1. O11Ti6 (No. 12): r2SCAN+U (remark: the magnetic order is undecided) largest atomic moment 0.36 μB, magnetisation 0.11 T, size of the spin polarisation at Fermi level 100 %, lead of parallel spins over the best other order 0.4 meV per magnetic atom